compound; space group; system; functional; remark; result
GaInS3; Cmc21; sulfur antisite on the indium site; r2SCAN+rVV10 with HSE06 band edges; -; "number of unpaired electrons per defect of charge +1 0.00; number of unpaired electrons per defect of charge 0 1; number of unpaired electrons per defect of charge -1 0.00"
Mg3N2; Ia-3; substitutional vanadium on the magnesium site; r2SCAN with HSE06 band edges; further charges may be stable; "number of unpaired electrons per defect of charge +3 0.00; number of unpaired electrons per defect of charge +2 1; number of unpaired electrons per defect of charge +1 2"